{"compound": "IrSnZr", "space_group": "Pnma, orthorhombic", "method": "DFT (PBEsol)", "DOS near EF (about ±0.4 eV) [states/eV per atom]": 0.513}
{"compound": "1T-niobium disulphide", "method": "r2SCAN+rVV10", "DOS near EF (about ±0.4 eV) [states/eV per atom]": 0.516}
{"compound": "C4Ta2Ti3", "space_group": "C2/m, monoclinic", "system": "point defect Mo(Ta), site fraction 1/6", "method": "hybrid DFT (HSE06)", "DOS near EF (about ±0.4 eV) [states/eV per atom]": 0.268}
{"compound": "Sr2Zn3SnGe4", "space_group": "P-4m2", "system": "neutral Zn-on-Ge antisite (site 1 of 3), 30-atom cell", "method": "GAM", "DOS near EF (about ±0.4 eV) [states/eV per atom]": 0.309}
{"compound": "C2HfTa3", "space_group": "C2/m, monoclinic", "method": "DFT (r2SCAN)", "DOS near EF (about ±0.4 eV) [states/eV per atom]": 0.452}
{"compound": "AlGaIn2N2P2", "space_group": "P1, triclinic", "method": "DFT (PBEsol)", "remark": "doubtful: it relaxed to a cell whose proportions differ from the given one's by over 8%", "DOS near EF (about ±0.4 eV) [states/eV per atom]": 0.063, "energy of mixing ΔE_mix (reference states: In3AlN2P2 and Ga3AlN2P2, both in space group Cm) [meV atom⁻¹]": -10.02}
{"compound": "As3Sc8Se4", "space_group": "C2/m, monoclinic", "system": "point defect Ga(As) (site 2 of 2), site fraction 1/6", "method": "hybrid DFT (HSE06)", "DOS near EF (about ±0.4 eV) [states/eV per atom]": 0.355}
{"compound": "iridium", "method": "hybrid DFT (HSE06)", "DOS near EF (about ±0.4 eV) [states/eV per atom]": 0.709}
{"compound": "GeNbPt", "space_group": "P21/m, monoclinic", "system": "neutral point defect V(Pt) (next to 4 Ge), supercell size: 36 atoms", "method": "DFT (r2SCAN)", "DOS near EF (about ±0.4 eV) [states/eV per atom]": 0.538}
{"compound": "CSi3", "space_group": "P-3m1, trigonal", "system": "neutral point defect V(Si) (next to 4 Si), supercell size: 32 atoms", "method": "r2SCAN-L", "DOS near EF (about ±0.4 eV) [states/eV per atom]": 0.186}
{"compound": "Ge8NbTi3", "space_group": "C222, orthorhombic", "system": "point defect W(Ti) (site 2 of 2), site fraction 1/6", "method": "r2SCAN+SOC", "DOS near EF (about ±0.4 eV) [states/eV per atom]": 0.367}
{"compound": "Al2CuYZn", "space_group": "I4mm, tetragonal", "system": "neutral point defect Y(i), supercell size: 25 atoms", "method": "TM", "remark": "doubtful: the average over energy may be far from the value at the Fermi level itself, and can even change the other way", "DOS near EF (about ±0.4 eV) [states/eV per atom]": 0.380}
{"compound": "Au2Ag7InSn2", "space_group": "P3m1", "system": "neutral Au vacancy (next to 6 Ag and 6 Au), 48-atom cell", "method": "DFT (r2SCAN)", "DOS near EF (about ±0.4 eV) [states/eV per atom]": 0.296}
{"compound": "Co4CuNb", "space_group": "F-43m, cubic", "system": "point defect Ir(Co), site fraction 1/16", "method": "DFT (PBEsol)", "DOS near EF (about ±0.4 eV) [states/eV per atom]": 1.228, "spin polarisation in the vicinity of the Fermi level [%]": -44.77, "total spin moment ms of the cell [μ_B]": 10.63, "maximum local spin moment [μ_B]": 0.856}
{"compound": "Al8C3N4", "space_group": "R-3m, rhombohedral", "system": "point defect Cl(C) (4-fold site), site fraction 1/12", "method": "hybrid DFT (HSE06)", "DOS near EF (about ±0.4 eV) [states/eV per atom]": 0.084}
{"compound": "Ir3Si", "space_group": "I4/mcm, tetragonal", "system": "point defect Cd(Ir) (12-fold site), doped with 16.7% cadmium", "method": "DFT (LDA)", "DOS near EF (about ±0.4 eV) [states/eV per atom]": 0.489}